Relaxed structures from a DFT study of these cases, among others:
- a bilayer of ZrSSe (Se-Zr-S from the bottom) on PtSe2 in AbC AbC stacking; sites lettered from the bottom, anions in capitals, strained to a common lattice
- a bilayer of ZrSSe (Se-Zr-S from the bottom) on PtSe2 in AbC BcA stacking; sites lettered from the bottom, anions in capitals, strained to a common lattice
- a bilayer of ZrSSe (Se-Zr-S from the bottom) on PtSe2 midway between AbC AbC and AbC BcA stacking; sites lettered from the bottom, anions in capitals, strained to a common lattice
- a bilayer of ZrSSe (Se-Zr-S from the bottom) on PtSe2 in AbC CaB stacking; sites lettered from the bottom, anions in capitals, strained to a common lattice
- a bilayer of ZrSSe (Se-Zr-S from the bottom) on PtSe2 sliding from AbC AbC to AbC BcA stacking; sites lettered from the bottom, anions in capitals, strained to a common lattice
- a bilayer of ZrSSe (Se-Zr-S from the bottom) on PtSe2 with its upper layer shifted 1/6 of the cell's long diagonal from AbC CaB stacking; sites lettered from the bottom, anions in capitals, strained to a common lattice
- a bilayer of ZrSSe (Se-Zr-S from the bottom) on PtSe2 with its upper layer shifted 5/12 of the cell's long diagonal from AbC CaB stacking; sites lettered from the bottom, anions in capitals, strained to a common lattice
- a bilayer of ZrSSe (Se-Zr-S from the bottom) on PtSe2 with its upper layer shifted 7/12 of the cell's long diagonal from AbC CaB stacking; sites lettered from the bottom, anions in capitals, strained to a common lattice

They can include metastable forms, forms that only their symmetry keeps from distorting, and reference structures, such as a clean host or a free molecule. Many lattices were held, and may come from another functional.

A free-standing sheet (1 Pt, 1 S, 3 Se and 1 Zr atoms), relaxed in r2SCAN+rVV10:
6
Lattice="3.2119 -1.8544 0 3.2119 1.8544 0 0 0 23" pbc="T T F"
Se 0 0 6.799
Pt 2.141 0 8.114
Se 4.283 0 9.43
Se 4.283 0 13.171
Zr 0 0 14.801
S 2.141 0 16.201

A free-standing sheet (1 Pt, 1 S, 3 Se and 1 Zr atoms), relaxed in r2SCAN+rVV10 with the layers' lateral shift held:
6
Lattice="3.2119 -1.8544 0 3.2119 1.8544 0 0 0 23" pbc="T T F"
Se 0.001 0 6.938
Pt 2.143 0 8.254
Se 4.279 0 9.568
Se 5.358 0 13.032
Zr 1.066 0 14.662
S 3.212 0 16.063

A free-standing sheet (1 Pt, 1 S, 3 Se and 1 Zr atoms), relaxed in r2SCAN+rVV10:
6
Lattice="3.2119 -1.8544 0 3.2119 1.8544 0 0 0 23" pbc="T T F"
Se 0 0 7.167
Pt 2.141 0 8.486
Se 4.283 0 9.795
Se 0 0 12.801
Zr 2.141 0 14.433
S 4.283 0 15.834

A free-standing sheet (1 Pt, 1 S, 3 Se and 1 Zr atoms), relaxed in r2SCAN+rVV10 with the layers' lateral shift held:
6
Lattice="3.2119 -1.8544 0 3.2119 1.8544 0 0 0 23" pbc="T T F"
Se 6.423 0 7.118
Pt 2.139 0 8.436
Se 4.285 0 9.747
Se 0.533 0 12.851
Zr 2.677 0 14.482
S 4.819 0 15.883

A free-standing sheet (1 Pt, 1 S, 3 Se and 1 Zr atoms), relaxed in r2SCAN+rVV10 with the layers' lateral shift held:
6
Lattice="3.2119 -1.8544 0 3.2119 1.8544 0 0 0 23" pbc="T T F"
Se 0 0 7.062
Pt 2.14 0 8.378
Se 4.284 0 9.692
Se 1.071 0 12.907
Zr 3.21 0 14.538
S 5.354 0 15.939

A free-standing sheet (1 Pt, 1 S, 3 Se and 1 Zr atoms), relaxed in r2SCAN+rVV10 with the layers' lateral shift held:
6
Lattice="3.2119 -1.8544 0 3.2119 1.8544 0 0 0 23" pbc="T T F"
Se 0.001 0 7.058
Pt 2.141 0 8.374
Se 4.282 0 9.688
Se 1.608 0 12.911
Zr 3.744 0 14.543
S 5.889 0 15.943

A free-standing sheet (1 Pt, 1 S, 3 Se and 1 Zr atoms), relaxed in r2SCAN+rVV10:
6
Lattice="3.2119 -1.8544 0 3.2119 1.8544 0 0 0 23" pbc="T T F"
Se 0 0 7.074
Pt 2.141 0 8.39
Se 4.283 0 9.705
Se 2.141 0 12.894
Zr 4.283 0 14.526
S 0 0 15.926

A free-standing sheet (1 Pt, 1 S, 3 Se and 1 Zr atoms), relaxed in r2SCAN+rVV10 with the layers' lateral shift held:
6
Lattice="3.2119 -1.8544 0 3.2119 1.8544 0 0 0 23" pbc="T T F"
Se 6.422 0 6.924
Pt 2.14 0 8.24
Se 4.285 0 9.555
Se 3.206 0 13.045
Zr 5.359 0 14.676
S 1.07 0 16.076

A free-standing sheet (1 Pt, 1 S, 3 Se and 1 Zr atoms), relaxed in rev-vdW-DF2:
6
Lattice="3.2154 -1.8564 0 3.2154 1.8564 0 0 0 23" pbc="T T F"
Se 0 0 6.827
Pt 2.144 0 8.159
Se 4.287 0 9.49
Se 4.287 0 13.128
Zr 0 0 14.772
S 2.144 0 16.173

A free-standing sheet (1 Pt, 1 S, 3 Se and 1 Zr atoms), relaxed in rev-vdW-DF2 with the layers' lateral shift held:
6
Lattice="3.2154 -1.8564 0 3.2154 1.8564 0 0 0 23" pbc="T T F"
Se 0.001 0 6.97
Pt 2.146 0 8.303
Se 4.284 0 9.633
Se 5.365 0 12.984
Zr 1.065 0 14.629
S 3.216 0 16.03

A free-standing sheet (1 Pt, 1 S, 3 Se and 1 Zr atoms), relaxed in rev-vdW-DF2:
6
Lattice="3.2154 -1.8564 0 3.2154 1.8564 0 0 0 23" pbc="T T F"
Se 0 0 7.217
Pt 2.144 0 8.553
Se 4.287 0 9.876
Se 0 0 12.734
Zr 2.144 0 14.384
S 4.287 0 15.785

A free-standing sheet (1 Pt, 1 S, 3 Se and 1 Zr atoms), relaxed in rev-vdW-DF2 with the layers' lateral shift held:
6
Lattice="3.2154 -1.8564 0 3.2154 1.8564 0 0 0 23" pbc="T T F"
Se 6.43 0 7.158
Pt 2.141 0 8.493
Se 4.29 0 9.819
Se 0.534 0 12.794
Zr 2.68 0 14.442
S 4.825 0 15.843

A free-standing sheet (1 Pt, 1 S, 3 Se and 1 Zr atoms), relaxed in rev-vdW-DF2 with the layers' lateral shift held:
6
Lattice="3.2154 -1.8564 0 3.2154 1.8564 0 0 0 23" pbc="T T F"
Se 0 0 7.094
Pt 2.142 0 8.427
Se 4.289 0 9.756
Se 1.074 0 12.859
Zr 3.211 0 14.506
S 5.361 0 15.907

A free-standing sheet (1 Pt, 1 S, 3 Se and 1 Zr atoms), relaxed in rev-vdW-DF2 with the layers' lateral shift held:
6
Lattice="3.2154 -1.8564 0 3.2154 1.8564 0 0 0 23" pbc="T T F"
Se 0 0 7.083
Pt 2.143 0 8.415
Se 4.287 0 9.746
Se 1.612 0 12.87
Zr 3.745 0 14.518
S 5.897 0 15.917

A free-standing sheet (1 Pt, 1 S, 3 Se and 1 Zr atoms), relaxed in rev-vdW-DF2:
6
Lattice="3.2154 -1.8564 0 3.2154 1.8564 0 0 0 23" pbc="T T F"
Se 0 0 7.096
Pt 2.144 0 8.428
Se 4.287 0 9.759
Se 2.144 0 12.857
Zr 4.287 0 14.505
S 0 0 15.904

A free-standing sheet (1 Pt, 1 S, 3 Se and 1 Zr atoms), relaxed in rev-vdW-DF2 with the layers' lateral shift held:
6
Lattice="3.2154 -1.8564 0 3.2154 1.8564 0 0 0 23" pbc="T T F"
Se 6.43 0 6.954
Pt 2.142 0 8.286
Se 4.29 0 9.617
Se 3.208 0 13
Zr 5.369 0 14.646
S 1.07 0 16.047

A free-standing sheet (1 Pt, 1 S, 3 Se and 1 Zr atoms), relaxed in optB86b-vdW:
6
Lattice="3.212 -1.8544 0 3.212 1.8544 0 0 0 23" pbc="T T F"
Se 0 0 6.824
Pt 2.141 0 8.157
Se 4.283 0 9.49
Se 4.283 0 13.127
Zr 0 0 14.773
S 2.141 0 16.176

A free-standing sheet (1 Pt, 1 S, 3 Se and 1 Zr atoms), relaxed in optB86b-vdW with the layers' lateral shift held:
6
Lattice="3.212 -1.8544 0 3.212 1.8544 0 0 0 23" pbc="T T F"
Se 0.001 0 6.966
Pt 2.144 0 8.3
Se 4.279 0 9.631
Se 5.359 0 12.985
Zr 1.064 0 14.631
S 3.213 0 16.034

A free-standing sheet (1 Pt, 1 S, 3 Se and 1 Zr atoms), relaxed in optB86b-vdW:
6
Lattice="3.212 -1.8544 0 3.212 1.8544 0 0 0 23" pbc="T T F"
Se 0 0 7.21
Pt 2.141 0 8.547
Se 4.283 0 9.872
Se 0 0 12.738
Zr 2.141 0 14.389
S 4.283 0 15.791

A free-standing sheet (1 Pt, 1 S, 3 Se and 1 Zr atoms), relaxed in optB86b-vdW with the layers' lateral shift held:
6
Lattice="3.212 -1.8544 0 3.212 1.8544 0 0 0 23" pbc="T T F"
Se 6.423 0 7.152
Pt 2.139 0 8.488
Se 4.286 0 9.815
Se 0.533 0 12.797
Zr 2.677 0 14.447
S 4.82 0 15.849

A free-standing sheet (1 Pt, 1 S, 3 Se and 1 Zr atoms), relaxed in optB86b-vdW with the layers' lateral shift held:
6
Lattice="3.212 -1.8544 0 3.212 1.8544 0 0 0 23" pbc="T T F"
Se 0 0 7.088
Pt 2.14 0 8.422
Se 4.284 0 9.753
Se 1.072 0 12.861
Zr 3.208 0 14.51
S 5.355 0 15.912

A free-standing sheet (1 Pt, 1 S, 3 Se and 1 Zr atoms), relaxed in optB86b-vdW with the layers' lateral shift held:
6
Lattice="3.212 -1.8544 0 3.212 1.8544 0 0 0 23" pbc="T T F"
Se 0 0 7.078
Pt 2.141 0 8.412
Se 4.283 0 9.744
Se 1.61 0 12.871
Zr 3.741 0 14.52
S 5.891 0 15.922

A free-standing sheet (1 Pt, 1 S, 3 Se and 1 Zr atoms), relaxed in optB86b-vdW:
6
Lattice="3.212 -1.8544 0 3.212 1.8544 0 0 0 23" pbc="T T F"
Se 0 0 7.091
Pt 2.141 0 8.425
Se 4.283 0 9.757
Se 2.141 0 12.858
Zr 4.283 0 14.507
S 0 0 15.909

A free-standing sheet (1 Pt, 1 S, 3 Se and 1 Zr atoms), relaxed in optB86b-vdW with the layers' lateral shift held:
6
Lattice="3.212 -1.8544 0 3.212 1.8544 0 0 0 23" pbc="T T F"
Se 6.423 0 6.95
Pt 2.14 0 8.283
Se 4.285 0 9.615
Se 3.204 0 13.001
Zr 5.363 0 14.648
S 1.069 0 16.05

A free-standing sheet (1 Pt, 1 S, 3 Se and 1 Zr atoms), relaxed in LDA:
6
Lattice="3.1768 -1.8341 0 3.1768 1.8341 0 0 0 23" pbc="T T F"
Se 0 0 6.924
Pt 2.118 0 8.226
Se 4.236 0 9.529
Se 4.236 0 13.069
Zr 0 0 14.693
S 2.118 0 16.077

A free-standing sheet (1 Pt, 1 S, 3 Se and 1 Zr atoms), relaxed in LDA with the layers' lateral shift held:
6
Lattice="3.1768 -1.8341 0 3.1768 1.8341 0 0 0 23" pbc="T T F"
Se 0 0 7.078
Pt 2.12 0 8.381
Se 4.233 0 9.683
Se 5.299 0 12.913
Zr 1.053 0 14.539
S 3.179 0 15.923

A free-standing sheet (1 Pt, 1 S, 3 Se and 1 Zr atoms), relaxed in LDA:
6
Lattice="3.1768 -1.8341 0 3.1768 1.8341 0 0 0 23" pbc="T T F"
Se 0 0 7.359
Pt 2.118 0 8.667
Se 4.236 0 9.962
Se 0 0 12.626
Zr 2.118 0 14.261
S 4.236 0 15.643

A free-standing sheet (1 Pt, 1 S, 3 Se and 1 Zr atoms), relaxed in LDA with the layers' lateral shift held:
6
Lattice="3.1768 -1.8341 0 3.1768 1.8341 0 0 0 23" pbc="T T F"
Se -0.001 0 7.293
Pt 2.115 0 8.599
Se 4.239 0 9.897
Se 0.529 0 12.694
Zr 2.646 0 14.326
S 4.768 0 15.708

A free-standing sheet (1 Pt, 1 S, 3 Se and 1 Zr atoms), relaxed in LDA with the layers' lateral shift held:
6
Lattice="3.1768 -1.8341 0 3.1768 1.8341 0 0 0 23" pbc="T T F"
Se 0 0 7.214
Pt 2.116 0 8.518
Se 4.237 0 9.82
Se 1.062 0 12.775
Zr 3.17 0 14.404
S 5.298 0 15.787

A free-standing sheet (1 Pt, 1 S, 3 Se and 1 Zr atoms), relaxed in LDA with the layers' lateral shift held:
6
Lattice="3.1768 -1.8341 0 3.1768 1.8341 0 0 0 23" pbc="T T F"
Se 0 0 7.195
Pt 2.117 0 8.498
Se 4.236 0 9.802
Se 1.593 0 12.793
Zr 3.699 0 14.423
S 5.827 0 15.805

A free-standing sheet (1 Pt, 1 S, 3 Se and 1 Zr atoms), relaxed in LDA:
6
Lattice="3.1768 -1.8341 0 3.1768 1.8341 0 0 0 23" pbc="T T F"
Se 0 0 7.205
Pt 2.118 0 8.508
Se 4.236 0 9.812
Se 2.118 0 12.783
Zr 4.236 0 14.414
S 0 0 15.795

A free-standing sheet (1 Pt, 1 S, 3 Se and 1 Zr atoms), relaxed in LDA with the layers' lateral shift held:
6
Lattice="3.1768 -1.8341 0 3.1768 1.8341 0 0 0 23" pbc="T T F"
Se -0.001 0 7.057
Pt 2.117 0 8.36
Se 4.237 0 9.662
Se 3.17 0 12.934
Zr 5.305 0 14.56
S 1.055 0 15.944

A free-standing sheet (1 Pt, 1 S, 3 Se and 1 Zr atoms), relaxed in r2SCAN+rVV10 with the layers' lateral shift held:
6
Lattice="3.2119 -1.8544 0 3.2119 1.8544 0 0 0 23" pbc="T T F"
Se 3.212 1.853 7.006
Pt 2.14 -0.002 8.322
Se 4.283 0.004 9.636
Se 1.072 0.458 12.963
Zr 3.21 0.468 14.593
S 5.354 0.464 15.994
